Calculated properties

crystal, space group, system, functional, result
HgZn3Pt4Zr8, "Immm, No. 71", "+3% biaxial strain parallel to (001), zero out-of-plane strain", DFT-r2SCAN, ⟨dNN⟩ 2.875 angstrom; shortest Pt–neighbor distance in the first coordination shell 2.792 angstrom; maximum distance from Pt to its first-shell neighbors 3.291 angstrom
CdGdAsO, "P4/nmm, No. 129", with the lattice vectors of GdZnAsO, DFT-PBEsol, ⟨dNN⟩ 2.481 angstrom; average Cd-site bond length (8 nearest neighbors) 2.744 angstrom
Ni2Pt2Pd3Fe3, "Pm, No. 6", sheared by +3.6% between the [100] and [010] axes, DFT-PBEsol, ⟨dNN⟩ 2.493 angstrom; shortest Fe–neighbor distance in the first coordination shell 2.409 angstrom; maximum distance from Fe to its first-shell neighbors 2.954 angstrom
ferroelectric TaLiO3, "R3c, No. 161", "uniaxial strain ∥ [1-100]: +2%, transverse dimensions constant", DFT-HSE06, ⟨dNN⟩ 1.942 angstrom; shortest Ta–neighbor distance in the first coordination shell 1.906 angstrom; maximum distance from Ta to its first-shell neighbors 2.097 angstrom
ZnLuCsF6, "P312, No. 149", with the lattice vectors of CsScZnF6, DFT-PBEsol, ⟨dNN⟩ 2.135 angstrom; average Lu-site bond length (6 nearest neighbors) 2.123 angstrom
CrMnPt6, P4/mmm, "+2% biaxial strain in the (110) plane, other dimensions held", DFT-r2SCAN, ⟨dNN⟩ 2.764 angstrom; shortest Pt–neighbor distance in the first coordination shell 2.764 angstrom; maximum distance from Pt to its first-shell neighbors 2.819 angstrom
stannite Cu2CdGeSe4, I-42m, "-4.5% biaxial strain in the (100) plane, other dimensions held", DFT-HSE06, ⟨dNN⟩ 2.372 angstrom; shortest Cd–neighbor distance in the first coordination shell 2.598 angstrom; maximum distance from Cd to its first-shell neighbors 2.598 angstrom
CaTi2O5, P-1, on the lattice of CaGe2O5, DFT-r2SCAN, ⟨dNN⟩ 1.861 angstrom; avg. 1NN shell distance (Ti site) 1.876 angstrom
Mo4Ru2NiAl9, P4mm, on the lattice of Ti4Ru2NiAl9, DFT-r2SCAN, ⟨dNN⟩ 2.695 angstrom; average Mo-site bond length (12 nearest neighbors) 2.754 angstrom
vysotskite (PdS), "P4_2/m, No. 84", "uniaxial strain ∥ [100]: +2.4%, transverse dimensions constant", DFT-HSE06, ⟨dNN⟩ 2.339 angstrom; shortest Pd–neighbor distance in the first coordination shell 2.323 angstrom; maximum distance from Pd to its first-shell neighbors 2.381 angstrom
Ag3Ni4Co, "Cmm2, No. 35", with the lattice vectors of CoNi4Cu3, DFT-PBEsol, ⟨dNN⟩ 2.345 angstrom; average Ag-site bond length (12 nearest neighbors) 2.498 angstrom
CdHgSeTe, "P3m1, No. 156", "uniaxial strain ∥ [1-100]: +2.4%, transverse dimensions constant", DFT-r2SCAN, ⟨dNN⟩ 2.754 angstrom; shortest Cd–neighbor distance in the first coordination shell 2.730 angstrom; maximum distance from Cd to its first-shell neighbors 2.876 angstrom
PdNiF6, R-3, spins up-down-up-down, DFT-PBEsol, ⟨dNN⟩ 1.933 angstrom
Ag2PdY3, "P4/mmm, No. 123", with the lattice vectors of Y3PdZn2, DFT-r2SCAN, ⟨dNN⟩ 3.050 angstrom; average Ag-site bond length (14 nearest neighbors) 3.286 angstrom
NiP, Pnma, on the lattice of RuP, DFT-r2SCAN, ⟨dNN⟩ 2.362 angstrom; average Ni-site bond length (6 nearest neighbors) 2.386 angstrom
Pd3Ir, "Pm-3m, No. 221", with the lattice vectors of IrRh3, DFT-r2SCAN, ⟨dNN⟩ 2.698 angstrom; average Pd-site bond length (12 nearest neighbors) 2.698 angstrom
MgCu2O3, Pmmn, +4.5% shear strain between [001] and [010], DFT-r2SCAN, ⟨dNN⟩ 1.934 angstrom; shortest Cu–neighbor distance in the first coordination shell 1.897 angstrom; maximum distance from Cu to its first-shell neighbors 2.022 angstrom
Mn2Na2NiO6, "R3, No. 146", with the lattice vectors of NiAg2Mn2O6, DFT-PBEsol, ⟨dNN⟩ 2.018 angstrom; average Na-site bond length (11 nearest neighbors) 2.656 angstrom
MnCuTl2Cl6, "C2/m, No. 12", ↑↑↓ spin order, DFT-PBEsol, ⟨dNN⟩ 2.589 angstrom
CuAg2PO4, "P1, No. 1", "uniaxial strain ∥ [001]: +1.6%, transverse dimensions constant", DFT-HSE06, ⟨dNN⟩ 1.779 angstrom; shortest Ag–neighbor distance in the first coordination shell 2.319 angstrom; maximum distance from Ag to its first-shell neighbors 2.761 angstrom
Al2Ga5Sb7, "I-4m2, No. 119", "uniaxial strain ∥ [001]: +2.4%, transverse dimensions constant", DFT-HSE06, ⟨dNN⟩ 2.682 angstrom; shortest Sb–neighbor distance in the first coordination shell 2.679 angstrom; maximum distance from Sb to its first-shell neighbors 2.689 angstrom
double perovskite YBa2SbO6, -, sheared by +4.5% between the [110] and [001] axes, DFT-HSE06, ⟨dNN⟩ 2.194 angstrom; shortest Y–neighbor distance in the first coordination shell 2.220 angstrom; maximum distance from Y to its first-shell neighbors 2.221 angstrom
LiRbTeBr4Cl2, "C2, No. 5", with the lattice vectors of CsLiTeBr4Cl2, DFT-PBEsol, ⟨dNN⟩ 2.710 angstrom; average Rb-site bond length (6 nearest neighbors) 3.500 angstrom
Ni2Ru5Si2Ge2, "P3m1, No. 156", with the lattice vectors of Co5Ni2Si2Ge2, DFT-r2SCAN, ⟨dNN⟩ 2.345 angstrom; avg. 1NN shell distance (Ru site) 2.522 angstrom